First-principles data

PET-OMAD-S (machine-learned potential) gives monoclinic Sr3Ba3S2Se4 (No. 5) a transverse speed of sound in a polycrystal of 2.311 km/s and an elastic Debye temperature of 242.4 K.
PBEsol gives CsH2P (Cm) a transverse speed of sound in a polycrystal of 1.660 km/s and an elastic Debye temperature of 199.0 K.
PET-MAD-S 1.6 (machine-learned potential) predicts that monoclinic ordered Mg0.5Cd0.5Te0.75S0.25 (No. 6) has a transverse speed of sound in a polycrystal of 1.464 km/s and an elastic Debye temperature of 150.5 K.
PET-OMat-S (machine-learned potential) gives In2AlGaN3Sb (Pm) a transverse speed of sound in a polycrystal of 2.587 km/s and an elastic Debye temperature of 332.6 K.
PBEsol predicts that orthorhombic PbNa2Cl4 (No. 65) has a transverse speed of sound in a polycrystal of 1.557 km/s and an elastic Debye temperature of 171.5 K.
PET-MAD-S 1.6 (machine-learned potential) gives monoclinic Sc6AsP2S3 (No. 12) a transverse speed of sound in a polycrystal of 4.002 km/s and an elastic Debye temperature of 498.1 K.
PBEsol gives Mg2Hg2SSeTe2 (Cmm2) a transverse speed of sound in a polycrystal of 1.525 km/s and an elastic Debye temperature of 165.5 K.
PET-OMat-S (machine-learned potential) predicts that NbRhCoNi3 (R3m) (remark: not the ground state) has a transverse speed of sound in a polycrystal of 3.252 km/s and an elastic Debye temperature of 467.5 K.
PBEsol gives monoclinic Al2GaBN4 (No. 6) a transverse speed of sound in a polycrystal of 5.492 km/s and an elastic Debye temperature of 860.0 K.
PBEsol gives orthorhombic PtW (No. 51) a transverse speed of sound in a polycrystal of 2.807 km/s and an elastic Debye temperature of 377.3 K.
r2SCAN predicts that orthorhombic AuTa3 (No. 65) has a transverse speed of sound in a polycrystal of 1.835 km/s and an elastic Debye temperature of 236.1 K.
MACE-MPA-0 (machine-learned potential) gives VCr3SeS5 (P1) (remark: not the ground state) a transverse speed of sound in a polycrystal of 3.291 km/s and an elastic Debye temperature of 412.3 K.
rev-vdW-DF2 gives Li2ScBiTe4 (P2/m) a transverse speed of sound in a polycrystal of 1.954 km/s and an elastic Debye temperature of 212.1 K.
PET-OMAD-S (machine-learned potential) predicts that monoclinic Pt3AlLa4Ge4 (No. 5) has a transverse speed of sound in a polycrystal of 1.973 km/s and an elastic Debye temperature of 233.0 K.
PET-MAD-S 1.6 (machine-learned potential) gives orthorhombic ordered TiAuIn1.5Ga0.5 (No. 69) a transverse speed of sound in a polycrystal of 1.852 km/s and an elastic Debye temperature of 234.3 K.
PET-OMAD-S (machine-learned potential) predicts that BaSrW2O8 (I-4) has a transverse speed of sound in a polycrystal of 2.051 km/s and an elastic Debye temperature of 274.1 K.
HISS predicts that CaAg2P (Cm) has a transverse speed of sound in a polycrystal of 1.517 km/s and an elastic Debye temperature of 180.2 K.
PBEsol gives cubic TiAg3NaSe4 (No. 215) (remark: doubtful: two programs disagree under PBEsol) a transverse speed of sound in a polycrystal of 1.226 km/s.
PBEsol gives NaSr2LaTe4 (P2/m) a transverse speed of sound in a polycrystal of 1.986 km/s and an elastic Debye temperature of 201.8 K.
PBEsol predicts that monoclinic ordered ZnSiP0.5Sb1.5 (No. 5) has a transverse speed of sound in a polycrystal of 2.711 km/s and an elastic Debye temperature of 308.2 K.
PBEsol gives tetragonal ZnFe2MnN (No. 123) a transverse speed of sound in a polycrystal of 3.847 km/s and an elastic Debye temperature of 588.7 K.
LDA predicts that B2PN (I-42d) has a transverse speed of sound in a polycrystal of 8.388 km/s and an elastic Debye temperature of 1352 K.
PBEsol gives monoclinic ordered Ba1.5SrCa0.5SiCl2 (No. 5) (remark: doubtful: it relaxed to a cell whose proportions differ from the given one's by over 8%) a transverse speed of sound in a polycrystal of 1.827 km/s and an elastic Debye temperature of 192.1 K.
PBEsol predicts that tetragonal AgK2Rb3O2Te (No. 115) has a transverse speed of sound in a polycrystal of 1.692 km/s and an elastic Debye temperature of 178.0 K.